| compound | case | functional | remark | result |
|---|---|---|---|---|
| SiH2I2* → SiH2I* + I* on the Si-terminated CoSi2(111) surface with 3.6 CO/nm² preadsorbed | 1.12 nm² cell | RPBE//rev-vdW-DF2 | the reactant is unbound in this method, so this means little | forward activation barrier from the adsorbed reactant 0.53 eV |
| gaseous PCl5 | name: phosphorus pentachloride | binary-encounter-Bethe (BEB) theory on G0W0 levels//ωB97X-D3(BJ) | not checked against measurements | σ_ion (total, electron impact, 100 eV) 19.0 Å²; σ_ion (total, electron impact, 200 eV) 14.6 Å²; σ_ion (total, electron impact, 500 eV) 8.30 Å²; σ_ion (total, electron impact, 1000 eV) 4.96 Å² |
| gaseous AcOMe | name: methyl acetate | binary-encounter-Bethe (BEB) theory on G0W0 levels//ωB97X-D3(BJ) | not checked against measurements | σ_ion (total, electron impact, 12 eV) 0.116 Å²; σ_ion (total, electron impact, 15 eV) 0.725 Å²; σ_ion (total, electron impact, 20 eV) 2.80 Å²; σ_ion (total, electron impact, 30 eV) 6.33 Å²; σ_ion (total, electron impact, 50 eV) 9.64 Å²; σ_ion (total, electron impact, 70 eV) 10.6 Å² |
| amorphous In2O3 | reaction In-O + NH3 → In-NH2 + H-O of one molecule with one In-O bond, lowest found in a search over such bonds | r²SCAN+rVV10 | barely checked against measurements; a learned potential made the glass; probably about 0.2 eV too low, to judge by coupled cluster on molecules; the search is unsure in glasses with a metal | saddle-point energy (isolated molecule + pristine glass taken as zero) 0.70 eV |
| pre-abstraction complex for CoCl2 + SiCl3 → CoCl + SiCl4 (gas phase) | triplet | ωB97X-D3(BJ) | - | d(Co–Cl) for the bond broken by the reaction 2.09 Å; Co-Cl Mayer bond order (bond broken by the reaction) 1.00; silicon–chlorine distance for the bond that the reaction forms 3.04 Å; MBO(Si–Cl) for the bond formed during the reaction 0.13 |
| surface reaction MoCl4_ads + H_ads → MoCl3_ads + HCl_ads on Si-terminated Mo5Si3(110) | - | rev-vdW-DF2 | this method puts whole depositions too far uphill; a bond is so stretched that an adsorbate may be little more than its pieces | surface reaction energy ΔE, each adsorbate in its own cell 0.55 eV |
| wurtzite AlN with Sr on 25% of the cation sites and Sn on 25% of the cation sites | stress-free, one quasi-random Al24Sr12Sn12N48 cell | DFT-r2SCAN | the same calculation in r2SCAN+rVV10 missed its lab check; the gap is narrow, which makes responses unsure | piezoelectric coupling coefficient kt^2 6.6 % |
| the aqueous oxidation of the Si-Sn bond of SiF3-SnH3 (a cluster model of SiGeSn) by HO2⁻ | 3 further explicit waters, etchant at 1 mol/L, a second alternative to the lowest path found, multistep oxidation | r²SCAN-D4/SMD//B3LYP-D4 | this method missed its lab check | ΔG‡(25 °C, largest rise from reactants or any earlier minimum) 37.9 kJ/mol |
| amorphous indium zinc oxide with an atomic In:Zn ratio of 1:1 | Zn atom (bonded to 4 O at 1.97 to 1.99 Å), defect-free, quenched sample 7 | r²SCAN with semicore states | such values missed their lab check; a learned potential made the glass | C_Q (e²qQ/h) of ⁶⁷Zn -16.7 MHz |
| SiH2I2* → SiHI2* + H* on the Si-terminated tetragonal MoSi2(112) surface with 4.0 N(CH3)2/nm² preadsorbed | 1.24 nm² cell | r²SCAN+rVV10//rev-vdW-DF2 | not checked against measurements; the surface itself rearranges | surface reaction energy ΔE, each adsorbate in its own cell -0.15 eV |
| adsorbate-free Rh(111) | band of the antisymmetric Mo-O stretch of O bonded to Mo and Rh (one mode per cell) at the reacting site before the step MoO2Cl* → MoO2* + Cl* (earlier: MoO2Cl2 dissociates at its bond to Cl), 1.0 nm² cell | DFT-PBEsol | - | average length of the stretching bonds 1.765 Å |
| gas-phase reaction SiF4 + Si(CH3)3(N(CH3)2) → SiF3N(CH3)2 + SiF(CH3)3 | - | ωB97X-D3(BJ) | - | Si-N bond length in the first product (bond formed by the reaction) 1.67 Å; BO_Mayer(Si–N) of the new bond in product 1 1.26; Hirshfeld atomic charge of silicon in product 1 0.60 e; length of the new silicon–fluorine bond in the second reaction product 1.62 Å; Mayer bond order (MBO) of the newly formed Si–F bond in the second product 1.07; Hirshfeld atomic charge of Si in the second reaction product 0.45 e |
| reaction Ni(EtCp)2* → Ni(EtCp)* + (EtCp)* on Al/Ni-terminated NiAl(110) precovered with 12.2 Al per nm² | 1.64 nm² cell | rev-vdW-DF2 | DFT didn't follow the whole path | length of the breaking Ni-C bond in the transition state 2.09 Å; ν_imag of the transition state (magnitude, slab frozen) 80 cm^-1; q_ads(TS), net Bader charge -1.02 e; ΔE_ZPE‡ for the forward reaction -0.07 eV |
| a regular Si-O bond near the interface of SiO2 on Si(001) | 0.7 Å into the amorphous SiO2 from interface 1, total charge 0, reaction: among the atoms of Si-O + HCl, a step that breaks Cl-H and forms Si-Cl and O-H | DFT-HSE06 | one path at one site in one model; not checked against measurements | energy of the reaction-path starting point relative to the neutral site and HCl at infinite separation 0.02 eV; energy of the final state with respect to the neutral site plus free HCl 1.50 eV |
| amorphous InGaZnO4 surface carrying 6.9 × 10¹⁴ OH/cm² | band of the O-H stretch of OH bonded to Ga and In (2 modes per cell) at the reacting site before the step O-H* + AlMe3 → O-AlMe2* + CH4, 1.2 nm² cell | DFT-PBEsol | such values missed their lab check in r2SCAN+rVV10; one small patch, and a learned potential made the glass | intensity-weighted mean harmonic frequency 3684 cm^-1 |
| ZrSiO4 in the amorphous state | reaction Si-O + H2 → Si-H + H-O of one molecule with one Si-O bond, at one 1.67 Å bond picked as typical, with the attacked Si bonded to 4 O, and the leaving O to 1 Si and 2 Zr at angles of 126° and 129° to the bond, with the molecule beside it, before it reacts | r²SCAN+rVV10 | a learned potential made the glass | attacked-Si Bader charge 3.23 e; Bader effective charge of the departing O atom -1.52 e; net Bader charge on the reacting molecule's attacking H 0.02 e; Bader charge of the transferred hydrogen -0.01 e |
| a shorted capacitor of wurtzite Zn0.67Mg0.33O (0001) between V-ended VN(111) electrodes | 8 cation planes thick, ordered alloy with zigzag chains of the rarer cation, rock-salt VN strained to fit the film, single domain | PBEsol with a finer k-mesh on r²SCAN+rVV10 geometries | the same calculation in r2SCAN+rVV10 missed its lab check; an electrode reconstructed; an interface reacted; carriers spilled into the film in r2SCAN+rVV10, so barriers and fields reflect a pinned band edge, not the interface; includes any change in the interface's bonding | change in electron Schottky barrier height on polarization reversal (P away from minus toward the electrode) -1.24 eV |
| luzonite Ga3AlAs4 | Rh_Ga center, an ordered alloy | G0W0@r²SCAN + r²SCAN relaxation energies | less sure for a partly filled d or f shell; a charge may not be stable; not converged with the cell's size; not checked against measurements | (1+/2+) level relative to the valence band maximum 0.17 eV |
| shorted metal-ferroelectric-metal structure of Pca2_1 Hf0.5Zr0.5O2(001) with Ta-terminated TaN(111) as top and bottom electrodes | 8 cation planes thick, ordered alloy, rock-salt TaN strained to fit the film, abrupt single-domain model, polarization counted from cubic fluorite, with 1/2 O removed and 1/2 N added for each outermost cation at its top interface, polarized away from the top interface, planes counted from the interface that the polarization points away from | r²SCAN+rVV10 | not checked against measurements; an electrode reconstructed | polar cation–anion offset (out of plane, cation plane no. 2) 0.29 Å; polar cation–anion offset (out of plane, cation plane no. 3) 0.31 Å; polar cation–anion offset (out of plane, cation plane no. 4) 0.31 Å; polar cation–anion offset (out of plane, cation plane no. 5) 0.31 Å; polar cation–anion offset (out of plane, cation plane no. 6) 0.32 Å; polar cation–anion offset (out of plane, cation plane no. 7) 0.31 Å |
| one Mo-for-Sc substitution 4.8 Å deep in ScSi(010) with Sc termination | axes c < a < b | rev-vdW-DF2 | run without spin, though it may be magnetic | r(Mo–nearest Sc) 3.22 Å |
| amorphous LaAlO3 | reaction Al-O + CH3OH → Al-OCH3 + H-O of one molecule with one Al-O bond, at one 1.72 Å bond picked for a low transition state, with the attacked Al bonded to 4 O, and the leaving O to 1 Al and 2 La at angles of 103° and 143° to the bond | transition-state theory on r²SCAN+rVV10 | not checked against measurements; a learned potential made the glass; other bonds change too; may be several orders of magnitude too high; the search is unsure in glasses with a metal; includes the molecule's move from another atom, where it may react more easily; rough, as the saddle's unstable mode wasn't resolved; the attacked bond doesn't fully break; a higher saddle may lie on the way; no tunnelling or back reaction | log10 of the first-order rate constant in s⁻¹ at 25 °C for a molecule adjacent to the bond 4.5 |
| wet-chemical oxidation of the Ge–Ge bond in the germanium model Ge(GeH3)(OH)2-GeH3 with aqueous H2SO5 as the oxidant | 3 further explicit waters, etchant at 1 mol/L, its parts already together, multistep oxidation | LC-ωPBE-D3(BJ)/SMD//B3LYP-D4 | this method missed its lab check; ωB97M-V's barriers for Ge and SiGe are far above those from measured etch rates | ΔG‡(25 °C, largest rise from reactants or any earlier minimum) 125.5 kJ/mol; log10 of the reaction rate per bond in 1/s from the Eyring equation at 25 °C with the preassociated etchant complex at 1 M -9.2 |
| YF3(010) facet | ligand transfer F* + TiCl4 → Cl* + TiFCl3, which hands Cl to a top Y atom (originally bonded to 8 F), 1.66 nm² cell | rev-vdW-DF2//r²SCAN+rVV10 | r2SCAN+rVV10 missed its lab check on barriers; a higher saddle may lie on the way; a lower path may exist; a more strongly bound state lies off this path; the saddle may be that of another motion | effective activation energy Ea,eff (largest uphill climb from any state to a later one, desorption included) 0.77 eV |
| fully strained Al0.25Ga0.75N on (0001) GaN | N atom (bonded to 1 Al at 1.92 Å and 3 Ga at 1.94 to 1.97 Å; 3.2 Å from the defect's centre; 1.0 Å into the Al0.25Ga0.75N from the interface at the Ga face (0001) of GaN) at an N vacancy (charge +1; 1.6 Å into the GaN from the interface at the Ga face (0001) of GaN) in a stack | HSE06 ΔSCF | atoms' shifts narrowly missed their lab check; one small model of the interface; the alloy is an ordered stand-in; includes this model's interface dipole | N 1s BE shift (reference: mean line position inside defect-free GaN) 0.40 eV |
| O at an interstitial site in amorphous In-Ga-Zn oxide (In:Ga:Zn = 1:3:2 at. ratio) | - | DFT-r2SCAN | a learned potential made the glass; not checked against measurements; it may sooner change its charge at some sites; a lower hop is often missed | standard deviation over sites of the lowest single-hop barrier (charge -2, the spare oxide ion moves on) 0.47 eV |
| AgCl(100) facet | reaction Ag(THF)* + Cl* → Ag vacancy + AgCl(THF)(g) at a top Ag atom (originally bonded to 4 Cl), 1.81 nm² cell | RPBE//r²SCAN+rVV10 | not checked against measurements; the whole slab distorted, so it may not be the real surface | E_des(etch product) 0.01 eV |
| Al substituted for Mo at the coincidence interface of tetragonal MoSi2(110) and the Si-terminated 3C-SiC(111) surface | one solute atom per 0.71 nm², matched at 4:9 surface cells, rotated by 0.1°, SiC strained by -2% and -2.3% | RPBE | not checked against measurements; an idealized interface, with no sites tried inside the SiC | minimum segregation energy over all sites, relative to a substitutional site in bulk MoSi2 (negative if bound) -2.13 eV |
| [VF4(OH)(H2O)]⁻ anion in water | octahedral, doublet | ωB97M-V/SMD//B3LYP-D4 with no outer waters | - | WBI_min(V–F) 0.55; highest vanadium–fluorine Wiberg bond order 0.68; WBI(V–OH) 0.93; WBI for the V–O_water bond 0.20 |
| hydroxylated m-HfO2(-111) (2.3 terminal OH and 2.3 μ-OH per nm²) | band of the Hf-O stretch of OH bonded to Hf and Ru (one mode per cell) at the reacting site after the step O-H* + Ru(EtCp)(dmpd) → O-Ru(EtCp)* + Hdmpd (dmpd = 2,4-dimethylpentadienyl), 1.3 nm² cell | DFT-PBEsol | the product may have lower forms | average length of the stretching bonds 2.076 Å |
| bare W(100) | one impact of a neutral 25 eV He atom, incident along the normal, on a line that passes 1.46 Å from W at the top and 1.59 Å from W at the top, slab at 0 K | DFT-r2SCAN | not checked against measurements; one trajectory, not a mean; too near zero to tell its sign | permanent energy change of the relaxed substrate and any sputtered or scattered species at rest, referenced to the unbombarded substrate and free projectile -0.11 eV |
| hydroxylated bixbyite Y2O3(111) surface with 3.1 bridging OH groups per nm² | surface O atom (bonded to 3 Y, and to Zn of the adsorbate; 0.4 Å below the adsorbate-free surface's top heavy atom) beside the adsorbed product of the step O-H* + ZnEt2 → O-ZnEt* + C2H6, coverage 0.52 per nm² | r²SCAN+rVV10 | the product may have lower forms | length of the shortest oxygen–yttrium bond 2.29 Å; distance from O to its farthest bonded Y neighbor 2.39 Å; O(surface)-Zn(adsorbate) bond distance 2.18 Å |
| clean buckled-dimer Ge(100)-p(2×2) | reaction BCl3 → BCl2* + Cl* (dissociative adsorption), 1.28 nm² cell | r²SCAN+rVV10 | this method missed its lab check on barriers; a barrierless path may exist | energy barrier measured from the adsorbed state 0.00 eV; apparent barrier referenced to separated reactants -0.99 eV; barrier for the reverse reaction 0.33 eV |